Task: estimate the r²SCAN result for a Ge vacancy near the SiO₂/strained Si₀.₅Ge₀.₅(001) interface (in-plane lattice parameter of Si) (depth in Si₀.₅Ge₀.₅ = 2.0 Å relative to interface 2, first-shell neighbours 1×Ge, 3×Si) (remark: one site in one model; one charge is only metastable; the defect moves or rebonds away from this site; includes a wider rearrangement of the stack; its rebonding leaves an atom further out short of a bond; not converged with the cell's size; the same calculation in HSE06 missed its lab check).
Answer: (0/-3) charge transition level above the VBM of Si₀.₅Ge₀.₅ 0.58 eV

Task: estimate the G0W0@ωB97X-D3(BJ)//ωB97X-D3(BJ) result for gaseous SnMeBr2 (name: dibromo(methyl)tin) (remark: not checked against measurements).
Answer: vertical ionization energy from occupied level 13 (counted from the HOMO, degenerate levels as one) 16.0 eV, vertical ionization energy from occupied level 14 (counted from the HOMO, degenerate levels as one) 22.9 eV and vertical ionization energy from occupied level 15 (counted from the HOMO, degenerate levels as one) 23.8 eV

Q: What does DD-PBE0 on HSE06 geometries give for vanadium incorporated on the Zr sublattice in monoclinic zirconium(IV) oxide (charge +2, spin 1/2, about C1 symmetry, nucleus: Zr with 7 O at 2.01 to 2.32 Å, 2.15 Å from the atom with the most spin) (remark: hardly checked against measurements for such a metal; a lower, rearranged state exists; the isotropic part is numerically unsure by about 3 MHz; the isotropic part lacks core polarization)?
A: The isotropic component of the ⁹¹Zr hyperfine tensor is 10.9 MHz.

Q: What does HSE06 ΔSCF on r2SCAN+rVV10 geometries give for an O atom (in C4H10AlO; bonded to C and Al, and to Zn of the surface) of the adsorbed product of the step O-H* + AlMe2(OiPr) → O-AlMe(OiPr)* + CH4 on hydroxylated (0001) surface of wurtzite ZnO with 5.6 bridging OH groups per nm² (adsorption density 0.92 nm⁻²) (remark: not checked against measurements; the slab has an unscreened polarization field; the product may have lower forms)?
A: The O 1s BE shift (ref. O bound to C and Al in DMAI vapor) is -2.05 eV.

Task: estimate the HSE06-D3(BJ)//r2SCAN+rVV10 result for the reaction Zr(NMe2)2* + F* + Ga(NMe2)3(g) → Zr(NMe2)3* + GaF(NMe2)2(g) at a top Zr atom (originally bonded to 6 F; already out on the surface, 6.4 Å from its lattice site) on fluorinated m-ZrO₂(-111), F areal density 18.0 × 10¹⁴ cm⁻² (rebuilt surface structure, A_cell = 1.33 nm²) (remark: not checked against measurements; includes a rearrangement of the surface; the last uptake includes an O atom's return to its site; the surface has many rebuilt forms, and lower ones may exist; the surface is metastable, as it has a lower form).
Answer: ΔE_rxn for the ligand-uptake step 0.61 eV

Q: What does DD-PBE0 give for O_i in a-In₂O₃ (site where the defect resides as a peroxide in charge state 0, first O coordinated by In (2.16, 2.22 Å), second O by In (2.11, 2.33, 2.53 Å), Fermi level at the conduction band minimum, relative to ½O₂) (remark: a learned potential made the glass; not checked against measurements, and a related check on crystals missed; a single hole may be bound too weakly; one site in one model)?
A: The formation energy in charge state -1 is 0.18 eV.

Q: What does r2SCAN+rVV10 give for the reaction Si-C + HCl → Si-Cl + H-C of one molecule with one Si-C bond in SiCO glass without hydrogen (carbon content 9 at.%, represented by Si₄₂C₁₀O₆₄) (at one 1.89 Å bond picked as typical, with the attacked Si bonded to 2 O and 2 C, and the leaving C to 4 Si at angles of 82°, 112° and 120° to the bond, with the molecule beside it, before it reacts) (remark: the glass is a bond-switching model)?
A: The Bader charge on the attacked Si atom is 3.03 e, the net atomic charge of the leaving C from Bader analysis is -2.74 e, the net atomic charge of the molecule's Cl from Bader analysis is -0.36 e and the Bader charge on the transferred H atom is 0.35 e.

Task: estimate the PBE0-D3(BJ)/SMD//B3LYP-D4 result for SiH₂(OH)-GeH₃ + NH₄⁺/F⁻ (aqueous Si–Ge cleavage, SiGe cluster model) (1 M pre-complexed etchant, +3 explicit H2O, associative route) (remark: this method missed its lab check).
Answer: relative Gibbs energy of the pre-reactive complex (25 °C, separated reactants as zero) 12.2 kJ mol⁻¹, ΔG_TS1 relative to the sum of the isolated reactants (Si–F bond making, T = 25 °C) 41.1 kJ mol⁻¹, Gibbs free energy of the first intermediate (adduct) relative to the separated reactants at 25 °C 30.8 kJ mol⁻¹, Gibbs free energy of TS2 (Si–Ge bond cleavage) relative to the separated reactants at 25 °C 42.6 kJ mol⁻¹, G_rel of intermediate 2 after bond scission and attachment of a new group to the center (25 °C, reference: separated reactants) 27.5 kJ mol⁻¹ and free energy of the third activated complex (H transfer) relative to the sum of the individual reactant free energies at 25 °C 24.4 kJ mol⁻¹

Task: estimate the rev-vdW-DF2 result for SiCl4 adsorbed on Si-terminated PtSi(011) (axes b < a < c) precovered with 17.7 Pt per nm² (1.58 nm² cell) (remark: this method missed its lab check on clean surfaces; it binds differently on the clean surface).
Answer: ΔΔE_ads vs. clean surface (positive = weaker binding) -0.23 eV

Q: What does optB88-vdW//rev-vdW-DF2 give for the reaction MoH2(Cp)* → MoH(Cp)* + H* on Si-terminated Mo5Si3(110) (remark: the same calculation in rev-vdW-DF2 missed its lab check)?
A: The barrier height from the adsorbed reactant to the transition state is 0.04 eV.

Task: estimate the HSE result for Ru incorporated on the Al sublattice in ordered In₀.₂₅Al₀.₇₅P (space group P-43m) (ordered phase of the alloy).
Answer: highest stable charge state 1 e

Task: estimate the harmonic transition-state theory on RPBE//rev-vdW-DF2 result for the elementary step ZrCl₄(ads) + AlH₃(ads) → AlH₃Cl(ads) + ZrCl₃(ads) on Al-terminated D0_23 ZrAl₃(110).
Answer: base-10 logarithm of the per-site forward rate constant in s⁻¹ at 200 °C and unit coverages -0.7, base-10 logarithm of the per-site forward rate constant in s⁻¹ at 300 °C and unit coverages 1.7, base-10 logarithm of the per-site forward rate constant in s⁻¹ at 400 °C and unit coverages 3.4 and log10 of the backward rate constant in site⁻¹ s⁻¹ at 300 °C and unit coverages 7.6

Task: estimate the HSE06 (partly with r2SCAN force constants) + T-matrix and Boltzmann transport result for P on Zn's site in ZnInGaO4 (space group R3m) (ordered model, charge +3, no free-carrier scattering, 1e20 defects/cm³) (remark: the same calculation in r2SCAN missed its lab check on dopants that give free carriers; the defect's scattering is probably a little low; the real, disordered material conducts heat much less well).
Answer: average defect scattering rate of 0.5 THz phonons from the force-constant difference alone 0.12 ns⁻¹ and average defect scattering rate of 1 THz phonons from the force-constant difference alone 2.4 ns⁻¹

Q: What does HSE give for Ta migration by the interstitial mechanism in ZrSiO4 (space group I41/amd) (path: the lowest for long-range travel along one line, charge +2) (remark: the supercell may bias an open shell's anisotropy; not checked against measurements)?
A: The minimum eigenvalue of ΔP_ij = P_ij(saddle) − ⟨P_ij(ground state)⟩, averaged over orientations, P being the elastic dipole tensor (positive for expansion) is -9.5 eV, the intermediate principal value of the saddle-point elastic dipole tensor relative to the orientation-averaged ground state (positive = expansive) is 2.2 eV and the ΔP_max, largest principal elastic dipole of the transition state after subtracting the orientation-averaged ground-state dipole (positive for dilatation of the crystal) is 7.9 eV.

Task: estimate the r2SCAN+rVV10//rev-vdW-DF2 result for the reaction Ni(EtCp)2* → Ni(EtCp)* + (EtCp)* on Al/Ni-terminated NiAl(110) precovered with 4.9 C2H5 per nm² (supercell area of 1.64 nm²) (remark: the same calculation in rev-vdW-DF2 missed its lab check on clean surfaces' barriers; only an estimate, as no saddle converged).
Answer: barrier height from the adsorbed reactant to the transition state 1.76 eV and transition-state energy referenced to the vapour-phase reactant 0.97 eV

Q: What does r2SCAN on r2SCAN+rVV10 geometries give for a substrate-free brookite-type TiO₂ film ((010) orientation, 6 cation layers) (top and bottom surfaces each with 2 H₂O added per 47 Å², Miller indices of the 9.2 × 5.4 × 5.1 Å cell) (remark: the same calculation in r2SCAN+rVV10 missed its lab check)?
A: The surface energy γ (mean of both faces, relative to the crystal and free H2O at 0 K) is 0.23 J/m^2 and the E_ads per H₂O on the clean slab (negative if exothermic) is -1.215 eV.

Task: estimate the LAK ΔSCF on r2SCAN geometries result for an O atom (of a hydroxyl; neighbours In at 2.25 Å (which has 5 O), In at 2.29 Å (6 O), In at 2.32 Å (6 O); H at 0.971 Å; 0.97 Å from the defect) at interstitial H (charge +1; as a hydroxyl; nearest metals Zn at 2.4 Å, In at 2.6 Å, Zn at 2.8 Å, In at 2.9 Å and In at 2.9 Å) in amorphous In-Zn-O with In:Zn = 2:1 (remark: a learned potential made the glass; without the cell's charged background, about 0.2 eV higher per unit of positive charge).
Answer: ΔBE(O 1s) relative to the O mean in the defect-free film 1.69 eV

Q: What does r2SCAN+rVV10 on rev-vdW-DF2 geometries give for an ordered monolayer of the carboxylic acid C12H24O2 (R-COOH → RCOO* + ½ H2, R = undecyl) on bare Ir(111) (3.93 molecules per nm², 1 per cell) (remark: not checked against measurements)?
A: The φ (uncoated substrate) is 5.63 eV.

Task: estimate the r2SCAN+rVV10 result for a gain peak (mostly the antisymmetric deformation of CH3 bonded to N) in the infrared difference spectrum (after less before, reacting groups only, field normal to the surface, 20 cm-1 line width) of the step Zn-O-H* + Hf(NMe2)4 → Zn-O-Hf(NMe2)3* + HNMe2 (earlier: ZnMe2 binds at O-H and loses Me as CH4, then H2O replaces the grafted group's Me with OH, releasing CH4) on α-cristobalite SiO₂(101) slab bearing 4.9 single silanols (≡Si-OH) per square nanometer of surface (1.6 nm² surface cell) (remark: such values missed their lab check in r2SCAN+rVV10; the product may have lower forms).
Answer: ω_harm 1486 cm-1

Task: estimate the r²SCAN result for He diffusing interstitially in tantalum heminitride (space group P-31m) (rate-limiting transition state for 3D diffusion, He with 4 Ta and 3 N neighbors).
Answer: He Bader charge -0.15 e and V_Bader(He) 3.7 Å³

Q: What does ωB97M-V/SMD//B3LYP-D4 give for the second transition state in the aqueous cleavage of the Si-O bond of SiF3-OH by water (helped by H3PO4) (3 further explicit waters, etchant at 1 mol/L, associative path; at this point: 2 H transfers)?
A: The Wiberg bond order between the central Si and the leaving O is 0.70, the central Si atomic charge (IAO) is 2.03 e and the q_IAO(leaving O) is -0.88 e.

Task: estimate the r2SCAN+rVV10 result for an adatom of F on free-standing monolayer WS2 (2H) under 2% biaxial tension.
Answer: ground-state charge for electron chemical potential at midgap 0.00 e

Q: What does HSE06 on r2SCAN+rVV10 geometries give for P-3m1 HfS₂ doped with 1.7×10^21 cm^-3 As on S sites (5.56% substitution) (bulk layered structure, periodically repeated neutral impurities, r2SCAN+rVV10 lattice of the pure host, spin-orbit coupling not included) (remark: not checked against measurements; the valence band edge is ill-defined)?
A: The calculated first moment of the minority-spin As p-derived in-gap band, measured from the VBM is 0.87 eV, the calculated E_min − E_VBM of the minority-spin As p in-gap band is 0.72 eV, the calculated upper edge of the minority-spin As p in-gap level relative to the VBM is 0.93 eV, the filling of the minority-spin arsenic p level in the gap is 0.0 % and the on-site As contribution to the minority-channel As p state in the forbidden gap is 34 %.

Task: estimate the rev-vdW-DF2 result for the surface reaction SiH₄* → SiH₃* + H* over CoSi(100) (Co/Si termination) at a Me-amd coverage of 3.2 per nm² (1.56 nm² cell, Me-amd: N,N'-dimethylacetamidinate) (remark: this method missed its lab check on clean surfaces' barriers; the layer rearranges into a lower form than its reference; the layer has a lower arrangement that the search missed).
Answer: E_a,rev (from separately adsorbed products) 0.59 eV

Q: What does HISS give for the V_O+H complex in a-InSnO with In:Sn = 5:1 (remark: a learned potential made the glass; not checked against measurements)?
A: The standard deviation of the per-H reaction energy for H uptake by the vacancy from H₂ gas across sites, charge state 0 when empty, +1 when filled, E_F at the conduction band minimum is 0.85 eV and the standard deviation of the per-H reaction energy for H uptake by the vacancy from H₂ gas across sites, charge state +2 when empty, +1 when filled, E_F at the conduction band minimum is 0.51 eV.

Q: What does r²SCAN give for cleavage through a sheet of Ta on Mo sites in the (100) plane of Mo (space group Im-3m) (2.52 Ta per nm² or 1 per 4 primitive cells of the plane, neutral cell, cut between atomic planes 1.58 Å apart) (remark: this method missed its lab check; may be of another magnetic state; r2SCAN probably overstates the clean faces' magnetism)?
A: The relaxed ΔW_sep per Ta atom (bulk-to-surface E_seg, negative if embrittling) is 0.30 eV and the relaxed (W_sep − W_sep,pure)/W_sep,pure is 1.8 %.

Q: What does r²SCAN give for Br migration by the interstitial mechanism in Ti2N (space group P42/mnm) (at the highest saddle for diffusion in three dimensions, Br next to 6 Ti and 3 N, host N displaced off the lattice sites)?
A: The Br Bader charge is -1.00 e and the V_Bader(Br) is 19.2 Å³.

Task: estimate the r2SCAN+rVV10 result for a bilayer of MoSiGeN4 (N-Ge-N-Mo-N-Si-N from the bottom) on WSi2N4 in AbBcBbA CaAbAaC stacking (bottom-up stacking notation, uppercase anions, strained into a commensurate 1×1 cell) (remark: not checked against measurements).
Answer: energy relative to AbBcBbA BcCaCcB stacking 4.19 meV per unit cell, vdW gap d_vdW (atomic plane to atomic plane) 2.939 angstrom, ΔV (top vacuum − bottom vacuum) 480.5 mV, ω_shear (rigid layers) 16.0 cm-1, layer-breathing phonon frequency with the layers treated as rigid 30.1 cm-1 and sheet density of electrons donated by the lower layer to the upper layer 1.87 ×10¹² cm⁻²

Task: estimate the optB88-vdW//rev-vdW-DF2 result for the reaction Ti(CH3)2Cp2* → Ti(CH3)2(Cp)* + (Cp)* on Si-terminated C54-TiSi2(111) precovered with 8.8 Cl per nm² (supercell area of 1.82 nm²) (remark: the same calculation in rev-vdW-DF2 missed its lab check on clean surfaces' barriers; the surface itself rearranges; the layer rearranges into a lower form than its reference; the barrier may be far too high, as the path may not begin at the reactant's lowest pose; counts from the reactant's rearranged layer; the top may be too high, as its layer is in a higher form than the reactant's; may include a further rebuilding of the surface; a lower path may have been missed; only an estimate, as no saddle converged).
Answer: barrier height from the adsorbed reactant to the transition state 2.11 eV

Task: estimate the PBE0-D3(BJ)/SMD//B3LYP-D4 result for the aqueous cleavage of the Si-O bond of Si(C(CH3)3)(OH)2-OSiH3 (a cluster model of a low-k film or a silane's monolayer) by H3PO4 (3 further explicit waters, etchant at 1 mol/L, associative path) (remark: this method missed its lab check).
Answer: relative Gibbs energy of the pre-reactive complex (25 °C, separated reactants as zero) 11.9 kJ mol⁻¹, Gibbs free energy of the first transition state (Si-O bond formation and H transfer) relative to the separated reactants at 25 °C 89.0 kJ mol⁻¹, Gibbs free energy of the first intermediate (adduct) relative to the separated reactants at 25 °C 69.4 kJ mol⁻¹, second-intermediate free energy referenced to the free reactants (adduct, 25 °C) 97.6 kJ mol⁻¹, free energy of adduct intermediate IM3 with respect to the isolated reactants at 25 °C 87.6 kJ mol⁻¹ and ΔG(TS4) vs. separated reactants (Si–O cleavage, 25 °C) 88.6 kJ mol⁻¹

Q: What does HSE give for a defect pair of Be incorporated on the Ga sublattice and C incorporated on the O sublattice in β-gallium sesquioxide (charge 0, spin 1/2, on the Ga site with 4 O at a mean 1.84 Å and the O site with 3 Ga at a mean 1.87 Å, about C1 symmetry, nucleus: Be with 3 O at 1.61 to 1.67 Å, part of the defect, 2.35 Å from the atom with the most spin) (remark: this charge is never the stable one)?
A: The A_iso(⁹Be) is -2.91 MHz, the ⁹Be dipolar HFC constant A_dip (A∥ = A_iso + 2A_dip) is -1.69 MHz, the ⁹Be quadrupole coupling constant is 1.68 MHz, the EFG asymmetry parameter η is 0.19, the net spin within the atom's Voronoi cell is 0.071 electrons and the PAW-sphere s spin population of the atom is 0.002 electrons.

Task: estimate the PBEsol on r2SCAN+rVV10 geometries result for a Pca2_1 HfO₂ (010) slab in vacuum (6 cation layers) (P ∥ c, 1 × (O → NH) per face, 26 Å² cell) (remark: not checked against measurements; the bare film is only metastable).
Answer: E(products) − E(reactants) per O replaced by NH when the bare slab reacts with NH₃ and liberates H₂O 1.155 eV